Simulation summary

With DFT (r2SCAN), we obtain for F18 K6 Ti1 V2 in P-3m1 a computed band gap on the k-point mesh, which may exceed the true gap (0 if below 0.1 eV) of 0.75 eV.
Calculations on Pd4 Pt3 Sn1 in C2/m with DFT (LDA) yield a DOS within ~0.2 eV of E_F of 1.088 states/eV per atom.